{"compound": "C₂H₁₄F₄O₅SZr", "space_group": "P1̄, no. 2", "method": "r2SCAN+rVV10", "main component Vzz of the EFG tensor at Zr [×10²¹ V/m²]": 5.49, "asymmetry parameter of the electric field gradient at Zr": 0.34, "magnitude of the Zr quadrupole coupling constant [MHz]": 23.4, "highest ν_NQR(Zr) [MHz]": 6.86, "main component Vzz of the EFG tensor at S [×10²¹ V/m²]": -21.9, "asymmetry parameter of the electric field gradient at S": 0.56}
{"compound": "Sn₃Ca₂", "space_group": "Cmce, no. 64", "method": "DFT-r2SCAN", "main component Vzz of the EFG tensor at Ca [×10²¹ V/m²]": -0.46, "asymmetry parameter of the electric field gradient at Ca": 0.57, "magnitude of the Ca quadrupole coupling constant [MHz]": 0.458, "highest ν_NQR(Ca) [MHz]": 0.095}
{"compound": "Mn₂Cs₃Cl₂F₅", "space_group": "I4/mmm, no. 139", "method": "r2SCAN+U", "main component Vzz of the EFG tensor at Mn [×10²¹ V/m²]": -3.44, "asymmetry parameter of the electric field gradient at Mn": 0.00, "magnitude of the Mn quadrupole coupling constant [MHz]": 27.4, "highest ν_NQR(Mn) [MHz]": 8.23, "main component Vzz of the EFG tensor at Cl [×10²¹ V/m²]": 7.39, "asymmetry parameter of the electric field gradient at Cl": 0.00}
{"compound": "C₁₂H₁₈N₂S₄", "space_group": "P2₁/c, no. 14", "method": "r2SCAN+rVV10", "main component Vzz of the EFG tensor at N [×10²¹ V/m²]": -7.28, "asymmetry parameter of the electric field gradient at N": 0.23, "magnitude of the N quadrupole coupling constant [MHz]": 3.60, "highest ν_NQR(N) [MHz]": 2.91}
{"compound": "C₉H₉N", "space_group": "P2₁/c, no. 14", "method": "r2SCAN+rVV10", "main component Vzz of the EFG tensor at N [×10²¹ V/m²]": -8.88, "asymmetry parameter of the electric field gradient at N": 0.16, "magnitude of the N quadrupole coupling constant [MHz]": 4.39, "highest ν_NQR(N) [MHz]": 3.47}
{"compound": "C₆H₁₆I₂N₂Pd", "space_group": "C2/c, no. 15", "method": "r2SCAN+rVV10", "main component Vzz of the EFG tensor at N [×10²¹ V/m²]": -5.21, "asymmetry parameter of the electric field gradient at N": 0.08, "magnitude of the N quadrupole coupling constant [MHz]": 2.57, "highest ν_NQR(N) [MHz]": 1.98, "main component Vzz of the EFG tensor at I [×10²¹ V/m²]": 57.9, "asymmetry parameter of the electric field gradient at I": 0.20}
{"compound": "SrFe₂P₂O₈", "space_group": "P2₁/c, no. 14", "method": "r2SCAN+U", "main component Vzz of the EFG tensor at Sr [×10²¹ V/m²]": -5.97, "asymmetry parameter of the electric field gradient at Sr": 0.73, "magnitude of the Sr quadrupole coupling constant [MHz]": 44.0, "highest ν_NQR(Sr) [MHz]": 7.01}
{"compound": "YAl3O6", "space_group": "C2/c", "method": "DFT-r2SCAN", "main component Vzz of the EFG tensor at Y [×10²¹ V/m²]": 8.28, "asymmetry parameter of the electric field gradient at Y": 0.47}